Computed values

compound; space group; system; method; remark; result
W3Nb3Al2C4; P3m1, trigonal; on the lattice of Ti3Nb3Al2C4; DFT (PBEsol); -; density of states within about 0.4 eV of the Fermi level 0.485 states/eV per atom
Sn3Ge2Pb9; R3m, rhombohedral; -; DFT (r2SCAN); -; density of states within about 0.4 eV of the Fermi level 0.263 states/eV per atom
WTi2VO8; Cmm2; -; WC; -; "density of states within about 0.4 eV of the Fermi level 0.456 states/eV per atom; spin polarisation near the Fermi level 54.26 %; largest spin moment on one atom 1.407 μB"
ordered Zr0.75Ti0.25N; P4/mmm, tetragonal; -; DFT (LDA); -; density of states within about 0.4 eV of the Fermi level 0.383 states/eV per atom
HfMoTe4; Pm, monoclinic; on the lattice of TiMoTe4; PBE+D3(BJ); -; density of states within about 0.4 eV of the Fermi level 0.491 states/eV per atom
Ru2CoSn; P42/mmc; -; optB88-vdW; -; "density of states within about 0.4 eV of the Fermi level 1.345 states/eV per atom; spin polarisation near the Fermi level -27.67 %; largest spin moment on one atom 1.811 μB"
Nb2CuCo; P4/mmm, tetragonal; -1% uniaxial strain along [110]; DFT (PBE); -; "density of states within about 0.4 eV of the Fermi level 0.964 states/eV per atom; largest spin moment on one atom 0.699 μB; energy relative to the unstrained cell 0.165 meV/atom; uniaxial stress, positive in tension -0.336 GPa"
Zr2NbCN2; Pm, monoclinic; -; DFT (PBE); -; density of states within about 0.4 eV of the Fermi level 0.509 states/eV per atom
K2W3O9; P-3m1, trigonal; -1.5% uniaxial strain along [11-20], other dimensions held; DFT (PBE); -; density of states within about 0.4 eV of the Fermi level 0.161 states/eV per atom
Ti2Fe3Ga; P63/mmc, hexagonal; on the lattice of Zr2Fe3Ga; DFT (PBEsol); doubtful; "density of states within about 0.4 eV of the Fermi level 0.823 states/eV per atom; spin polarisation near the Fermi level -4.16 %; largest spin moment on one atom 1.868 μB"
WCr2B3; Amm2, orthorhombic; -1% biaxial strain in the (001) plane; DFT (PBEsol); -; "density of states within about 0.4 eV of the Fermi level 0.612 states/eV per atom; energy relative to the unstrained cell 3.651 meV/atom; mean in-plane stress, positive in tension -6.501 GPa"
ordered Ge0.75Si1.25C; P3m1, trigonal; -; DFT (PBEsol); -; density of states within about 0.4 eV of the Fermi level 0.207 states/eV per atom